First-principles data

According to OFR2, TaTiMoPt [I4/mmm] has an electronic density of states near the Fermi level (within about 0.4 eV) of 0.715 states/eV per atom.